{"formula": "ordered TiNiSi0.5Ge0.5", "sg": "R3m", "case": "superlattice with 2/2 periodicity", "xc": "GGA-PBE", "computed bandgap energy [eV]": 0.70}
{"formula": "chalcopyrite AgAlS2", "sg": "I-42d", "xc": "HSE", "computed bandgap energy [eV]": 3.13, "experiment": "band gap 3.13 eV (chalcopyrite)"}
{"formula": "SiTe2", "case": "freestanding sheet, bilayer, parallel stacking, Te over Si", "xc": "PBE+D3(BJ)", "computed bandgap energy [eV]": 0.00}
{"formula": "CaSnF2I2", "sg": "P4mm", "xc": "PBE0@PBE", "computed bandgap energy [eV]": 3.61}